DFT results

HSE06 gives a neutral Se-on-Sb antisite in In3SbSe2 in I4/mmm (30-atom cell) a density of states N(E) averaged over approximately E_F ± 0.4 eV of 0.274 states/eV per atom. PBEsol gives a Fe_Co center in RhCoAl2 in Fm-3m (on 1 of 8 sublattice sites) a density of states N(E) averaged over approximately E_F ± 0.4 eV of 0.359 states/eV per atom.